Calculated properties

At the DFT-r2SCAN level, hexagonal NaNbTe2 (P-6m2) shows a formation enthalpy of -0.7 eV atom⁻¹.
According to MACE-MPA-0 (machine-learned potential), tetragonal WPd8 (I4/mmm) has a formation enthalpy of -0.1 eV atom⁻¹.
According to DFT-HSE06, rhombohedral Sc4PdAg2Ga (R-3m) has a formation enthalpy of -0.6 eV atom⁻¹.
At the DFT-PBEsol level, MgZnSn2As4 (Aem2) shows a formation enthalpy of -0.2 eV atom⁻¹.
At the MACE-MPA-0+D3(BJ) (machine-learned potential) level, monoclinic Ba2BiSb3S8 (Cm) shows a formation enthalpy of -0.9 eV atom⁻¹.
According to DFT-PBEsol, rhombohedral Al6BAs7 (R3m) has a formation enthalpy of -0.3 eV atom⁻¹.
According to SOGGA, tetragonal La2Pt3ZnSb4 (P-4m2) has a formation enthalpy of -0.8 eV atom⁻¹.
At the DFT-r2SCAN level, YIrP (P-6m2) shows a formation enthalpy of -1.3 eV atom⁻¹.
At the DFT-PBEsol level, trigonal TiW3C2N2 (P3m1) shows a formation enthalpy of -0.5 eV atom⁻¹.
At the MACE-MPA-0 (machine-learned potential) level, hexagonal Ta4GaGeC2 (P-6m2) shows a formation enthalpy of -0.5 eV atom⁻¹.
According to DFT-r2SCAN, rhombohedral NiCuF6 (R-3) (remark: doubtful) has a formation enthalpy of -1.8 eV atom⁻¹.
At the r²SCAN+rVV10 level, Ag4Au5Mn (P2/m) (remark: not the ground state) shows a formation enthalpy of -0.1 eV atom⁻¹.
At the DFT (LDA) level, monoclinic MgSbTe2Br (C2/m) (remark: doubtful: it includes the strain energy of another functional's geometry) shows a formation enthalpy of -0.7 eV atom⁻¹.
At the DFT (LDA) level, rhombohedral HgSnSeTe (R3m) (remark: doubtful: it includes the strain energy of another functional's geometry) shows a formation enthalpy of -0.2 eV atom⁻¹.
At the DFT-HSE06 level, hexagonal Rh5Pt (P-62m) shows a formation enthalpy of 0.1 eV atom⁻¹.
At the MACE-MPA-0 (machine-learned potential) level, monoclinic NbTaCu2Al4 (C2) shows a formation enthalpy of -0.2 eV atom⁻¹.
According to SevenNet-0 (machine-learned potential), orthorhombic TiRuAs2O8 (Amm2) has a formation enthalpy of -1.4 eV atom⁻¹.
According to PET-OMat-S (machine-learned potential), orthorhombic Nb11W (Cmmm) has a formation enthalpy of 0.0 eV atom⁻¹.
At the SCAN level, monoclinic CaAgAsS4 (C2) (remark: doubtful: it includes the strain energy of another functional's geometry) shows a formation enthalpy of -0.7 eV atom⁻¹.
According to DFT-PBEsol, orthorhombic MnCoNi4 (Pmmm) has a formation enthalpy of 0.0 eV atom⁻¹.
At the DFT-PBEsol level, tetragonal Cs2N3Br (P4/mbm) shows a formation enthalpy of -0.8 eV atom⁻¹.
At the RPA@PBEsol level, VCo3 (Pm-3m) (remark: doubtful: it includes the strain energy of another functional's geometry) shows a formation enthalpy of -0.1 eV atom⁻¹.
According to RPA@r²SCAN, rhombohedral GeSiC2 (R3m) has a formation enthalpy of 0.6 eV atom⁻¹.
According to mBEEF, trigonal Sn2ZrS3Te3 (P3m1) (remark: doubtful: it includes the strain energy of another functional's geometry) has a formation enthalpy of -0.6 eV atom⁻¹.